In2Te3 (space group Imm2, orthorhombic) was studied in r2SCAN+D3(BJ), where its ΔE relative to F-43m equals -48.35 meV per atom.